DFT results

| Compound | Symmetry | Case | Functional | ΔE_f [eV/atom] | experiment |
|---|---|---|---|---|---|
| Pd3Al | P4/mbm, No. 127 | - | vdW-DF3-opt2 | -0.64 | - |
| In3AlSbAs3 | Cm, No. 8 | - | hybrid DFT (HSE06) | -0.36 | - |
| BeZn2S2Te | Imm2 | - | PET-MAD-S 1.6 (machine-learned potential) | -0.83 | - |
| SbPTeSe2 | Cm, No. 8 | - | r2SCAN+rVV10 | -0.06 | - |
| ZrPdNiGa | F-43m, No. 216 | - | mBEEF | -0.70 | - |
| YNi3Ga2 | Cmmm | - | DFT (r2SCAN) | -0.54 | - |
| ZnYPd2 | P4/mmm | - | TM | -0.63 | - |
| NbNi2Cu | I4/mmm | - | hybrid DFT (HSE06) | -0.10 | - |
| ZrNbB4 | Pmmm, No. 47 | superlattice with a 1 + 1 repeat | TM | -0.97 | - |
| Ra2SrCaBr8 | C2/m | - | PET-MAD-S 1.6 (machine-learned potential) | -2.48 | - |
| Al2BNP2 | Cm, No. 8 | - | MACE-MPA-0 (machine-learned potential) | -0.59 | - |
| CoAuSn2 | P-3m1, No. 164 | - | DFT (PBEsol) | -0.18 | - |
| ZrTi2AlB | P4/mmm, No. 123 | - | hybrid DFT (HSE06) | -0.45 | - |
| Ti3NbW2Al2 | I4mm, No. 107 | - | DFT (PBEsol) | -0.26 | - |
| HfTaVSi6 | P2, No. 3 | - | PET-OMAD-S (machine-learned potential) | -0.55 | - |
| La2C2N4ClF | Pm | - | PET-MAD-S 1.6 (machine-learned potential) | -1.68 | - |
| rock-salt aluminum phosphide | - | - | r2SCAN+D3(BJ) | -0.40 | AlP (F-43m): formation enthalpy -164.5 kJ/mol, or -0.8525 eV/atom (298 K, relative to white phosphorus) |
| CsNaCdS2 | I-4m2, No. 119 | - | BLYP | -1.18 | - |
| Ba2Te2SeS3 | Fmm2, No. 42 | - | PET-OMAD-S (machine-learned potential) | -1.07 | - |
| La2CuAu | Amm2, No. 38 | - | PET-MAD-S 1.6 (machine-learned potential) | -0.52 | - |
| MoGeSi | Cmmm, No. 65 | - | PET-OMat-S (machine-learned potential) | -0.27 | - |
| Ga5P2Sb3 | R3m, No. 160 | - | r2SCAN+rVV10 | -0.24 | - |
| TaCoNiCu | Pmmm, No. 47 | - | mBEEF | -0.01 | - |
| Zn5S2Se3 | R-3m, No. 166 | - | hybrid DFT (HSE06) | -0.58 | - |